First-principles data

Pb3Ge2SSe4 in R3m, no. 160; r²SCAN; formation energy from the elements: -0.44 eV/atom
CdAgNaSeS in P3m1, no. 156, -1.5% uniaxial strain along [1-100]; GGA-PBEsol; volume: 22.2 A^3/atom
ZrSi4C3Ge2 in Imm2, no. 44; LAK; calculated Eg: 0.00 eV
MgCdC2N4 in R-3m; GGA-PBEsol; volume: 12.0 A^3/atom
selenium (Se) in Pm-3m, no. 221; LDA; DOS near EF (about ±0.2 eV): 0.502 states/eV per atom; average electron speed at the Fermi level: 15.75 10⁵ m/s
CrHfF6 in I4/mmm, at 3 GPa; GGA-PBEsol; relative volume variation: -3.830 %
A15 triniobium aluminide in Pm-3n, no. 223, -1.5% uniaxial strain along [001]; PBEsol+DMFT; largest long-lived d-shell local moment in the paramagnetic state: 0.173 μB; max. d-shell μ_inst: 1.744 μB; effective mass enhancement: 1.134
Ta3SBr7 in Cm, no. 8; OFR2; median ħω of optical transitions: 4.759 eV
AgTeS2 in Pmn2_1, no. 31; HSE06; calculated Eg: 0.00 eV
AlGa3BP5 in R3m, no. 160; LDA; effective mass of electrons: 0.25 m₀
Ba3HfTi2O9 in Amm2, -0.75% biaxial strain in the (010) plane; GGA-PBEsol; effective mass of electrons: 1.24 m₀
ordered In0.5Ga0.5P in R3m, no. 160, R3m order with 12% unlike pairs; r²SCAN; total energy with respect to the R3m configuration with 25% unlike-atom pairs: -0.647 meV atom⁻¹